First-principles data

[PBEsol on rescaled r2SCAN geometries] RuSi in Pm-3m, free-standing 0.56 nm diameter [111] nanowire, 10 atoms per repeat, as Ru5Si5, 300 K, current along the wire (remark: not checked against measurements; very sensitive to the Fermi level): ballistic conductance = 1.46 G₀, ballistic conductance per cross-sectional area = 0.462 ×10¹⁵ S/m², ratio to the bulk's ballistic conductance per area = 1.01, ratio to the bulk's conductivity (at the same constant relaxation time) = 0.276, share of the ballistic conductance in the majority spin channel = 54 %
[RPBE on rescaled r2SCAN geometries] molybdenum phosphide (MoP) in P-6m2, hexagonal, freestanding nanowire (growth direction [10-10], diameter 1.2 nm), 44 atoms/cell, cell formula Mo22P22, 300 K, I ∥ wire axis (remark: not checked against measurements; functionals differ widely on its moments; the k-mesh may miscount a channel): ballistic conductance = 3.37 G₀, ballistic conductance per cross-sectional area = 0.228 ×10¹⁵ S/m², ratio to the bulk's ballistic conductance per area = 0.382, ratio to the bulk's conductivity (at the same constant relaxation time) = 0.0873, share of the ballistic conductance in the majority spin channel = 47 %
[r2SCAN] tantalum (Ta) in Im-3m, cubic, freestanding nanowire (growth direction [110], diameter 0.44 nm), 4-atom repeat unit, axial transport at 300 K (remark: not checked against measurements; magnetic here, unlike the bulk, perhaps spuriously; another spin state competes): ballistic conductance (Fermi level shifted by -0.2 eV) = 2.03 G₀, ballistic conductance (Fermi level shifted by -0.1 eV) = 1.99 G₀, ballistic conductance (Fermi level shifted by +0.1 eV) = 2.31 G₀, ballistic conductance (Fermi level shifted by +0.2 eV) = 2.95 G₀
[r2SCAN] Al3Sc in Pm-3m, free-standing 0.92 nm diameter [100] nanowire, 16 atoms per repeat, as Al12Sc4, 300 K, current along the wire (remark: not checked against measurements; very sensitive to the Fermi level): ballistic conductance (Fermi level shifted by -0.2 eV) = 5.14 G₀, ballistic conductance (Fermi level shifted by -0.1 eV) = 5.27 G₀, ballistic conductance (Fermi level shifted by +0.1 eV) = 3.77 G₀, ballistic conductance (Fermi level shifted by +0.2 eV) = 5.60 G₀